DFT results

formula  space group  functional  theoretical band gap [eV]
ordered CaHf0.5Zr0.5O3  C2/m  vdW-DF3-opt1  2.99
TiNbMoCu  F-43m  PBEsol+SOC  0.00
ordered Ga0.8Al0.2P  I-4  HSE06  2.29
L12 TaCo3  -  r²SCAN+rVV10  0.00